Computed values

crystal & case & method & remark & result \\
\hline
single gas-phase pair of neutral Mo and Hg atoms & for the lowest-energy unrestricted determinant found & scalar-relativistic r2SCAN & - & expectation value of S² (0.9 Å apart) 6.01; expectation value of S² (1 Å apart) 2.02; expectation value of S² (1.1 Å apart) 2.01; expectation value of S² (1.2 Å apart) 2.01; expectation value of S² (1.3 Å apart) 6.01; expectation value of S² (1.4 Å apart) 6.01 \\
rock salt-type GaN:Mg,Nb (8.33% Mg, 4.17% Nb, relative to all cations) & zero stress, one Ga$_{42}$Mg$_4$Nb$_2$N$_{48}$ special quasirandom structure (SQS) & HSE06 on r2SCAN+rVV10 geometries & not checked against measurements & highest filled level relative to the wurtzite phase's (aligned at the anions) 0.11 eV; lowest empty level relative to the wurtzite phase's (aligned at the anions) -0.66 eV \\